adsorbed NiHCl + adsorbed H → adsorbed NiCl + adsorbed H2 on Al-terminated NiAl(100) was studied in RPBE//rev-vdW-DF2 (remark: no saddle was found on the path; the top lies below the separated reactants or products), where its energy of the proposed path's top above the separately adsorbed reactants equals 0.98 eV. the Ir(CH2CHCH2)(CO)3 + O → Ir(CO)3 + CH2CH(CH2)O reaction with all species adsorbed on Ir(100) was studied in optB88-vdW//rev-vdW-DF2 (remark: the same calculation in rev-vdW-DF2 missed its lab check; no saddle was found on the path), where its energy of the proposed path's top above the separately adsorbed reactants equals 2.41 eV.